Simulation summary

1. low-density a-InGaZnO4 (ρ = 4.75 g/cm³), O atom (bonded to 2 Ga and 1 Zn; 2.82 Å from the defect) at interstitial H (charge +1; as a hydroxyl; nearest metals Ga at 2.3 Å, Ga at 2.6 Å, In at 2.7 Å, Ga at 2.9 Å and Ga at 3.1 Å): HSE06 on r²SCAN geometries (remark: such values missed their lab check; a learned potential made the glass; includes a lasting rearrangement of the glass) ¹⁷O C_Q 6.16 MHz
2. nickel monoaluminide (NiAl) [Pm-3m], substrate-free layer, 0.43 nm thick, parallel to the (100) plane, 3 atomic layers thick, Al-terminated top and bottom, current in the [010] direction at 300 K: RPBE on rescaled r²SCAN geometries (remark: not checked against measurements) ballistic conductance divided by width (Gb/W) 7.99 G₀/nm, ballistic Landauer conductance per cross-sectional area G/A 1.42 ×10¹⁵ S/m², ballistic conductance per unit area relative to bulk 1.47, ratio of electrical conductivity to that of the bulk for a common constant relaxation time 1.41